Crystal, Theory, Remark, Fragmentation energy at 0 K [eV]
the gas-phase dissociation CuCl(NMe3)⁻ → CuCl⁻ + NMe3, ωB97M-V//ωB97X-D3(BJ), not checked against measurements; the ion is at best metastable; a dipole-bound anion wouldn't show in this basis, 0.09